Compound; Symmetry; Theory; Shear modulus [GPa]; Young's modulus [GPa]
CuMoTi2; No. 123; DFT (r2SCAN); 40; 111